Computed values

formula, system, method, remark, result
amorphous SiO2 with 4.1 OH per 100 Å² of surface, "reaction O-H* + AlMe2(OiPr) → O-AlMe(OiPr)* + CH4 (AlMe2(OiPr) = isopropoxodimethylaluminium) at a full inhibitor layer of (dimethylamino)trimethylsilane (bound by SiMe3(NMe2) + H* → SiC3H9* + C2H7N; 2.8 per nm²), less one molecule per cell,, 1.45 nm² cell, gas at 10 Pa", transition-state theory on HSE06-D3(BJ)//r2SCAN+rVV10, not checked against measurements; an unconfirmed saddle; one patch of a glass that a learned potential made; the slab has a lower form; with estimated vibrations, "log k (base 10, k in s⁻¹) for the surface reaction from the adsorbed state at 250 °C 6.4"
amorphous HfO2 with 6.7 OH per 100 Å² of surface, "reaction Hf(NMe2)4 → HfC8H24N4(H)* (in which the surface's O-H bond parts, with what it took from the surface in brackets; Hf(NMe2)4 = tetrakis(dimethylamido)hafnium) at a full inhibitor layer of CF3COOH (bound by CF3COOH + OH* → C2O2F3* + H2O; 4.2 per nm²), less one molecule per cell,, 1.19 nm² cell, gas at 10 Pa", transition-state theory on optB88-vdW//r2SCAN+rVV10, "not checked against measurements; from a constrained structure, not a true saddle; one patch of a glass that a learned potential made; with estimated vibrations", "log k (base 10, k in s⁻¹) for the surface reaction from the adsorbed state at 250 °C 8.8"
amorphous Si3N4 with 4.3 NH2 and 4.3 NH per nm², "reaction Ru(tmm)(CO)3 → Ru(tmm)(CO)2* + CO (Ru(tmm)(CO)3 = tricarbonyl(trimethylenemethane)ruthenium) at a full inhibitor layer of 2,2,6,6-tetramethyl-3,5-heptanedione (enol) (bound by Hthd + NH2* → C11H19O2* + NH3; 1.7 per nm²), 1.16 nm² cell, gas at 10 Pa", transition-state theory on optB88-vdW//r2SCAN+rVV10, "not checked against measurements; from a constrained structure, not a true saddle; its edge-sharing tetrahedra may be unusually reactive; one patch of a glass that a learned potential made; the slab has a lower form; with estimated vibrations", "log k (base 10, k in s⁻¹) for the surface reaction from the adsorbed state at 250 °C -36.5"
bare W(110), "reaction MoOF4 → MoF4* + O* at a full inhibitor layer of butanethiol (bound by BuSH → C4H9* + S* + ½ H2; 2.7 per nm²), less one molecule per cell,, 1.48 nm² cell, gas at 10 Pa", transition-state theory on optB88-vdW//r2SCAN+rVV10, not checked against measurements; with estimated vibrations, "log k (base 10, k in s⁻¹) for the surface reaction from the adsorbed state at 400 °C 12.4"
amorphous Al2O3 with 7.2 OH per nm², "reaction C3H9Si* + H2 → C3H10Si + H* at a full inhibitor layer of (diethylamino)trimethylsilane (bound by SiMe3(NEt2) + H* → SiC3H9* + C4H11N; 2.7 per nm²), 1.11 nm² cell, gas at 10 Pa", transition-state theory on optB88-vdW//r2SCAN+rVV10, r2SCAN+rVV10 missed its lab check on layers' densities and losses; one patch of a glass that a learned potential made; the slab has a lower form; with estimated vibrations, "log k (base 10, k in s⁻¹) for the surface reaction from the adsorbed state at 250 °C -12.1"